Computed values

Q: What does HSE06 ΔSCF on r²SCAN+rVV10 geometries give for a surface O atom (bonded to Si, and to Hf of the adsorbate; 0.3 Å below the adsorbate-free surface's top heavy atom) beside the adsorbed product of the step O-HfCl3* + glycol → O-HfCl2(OCH2CH2OH)* + HCl (earlier: HfCl4 binds at O-H and loses Cl as HCl) on hydroxylated α-cristobalite SiO2(101) (single silanols, 4.9 OH/nm²) (coverage 0.61 per nm²) (remark: its lab check passed, but had no case like this; the product may have lower forms)?
A: The O 1s binding energy (referenced to the vacuum level of the adsorbate-free surface, calibrated to one measured line) is 537.04 eV and the XPS chemical shift of O 1s from the substrate component is -0.92 eV.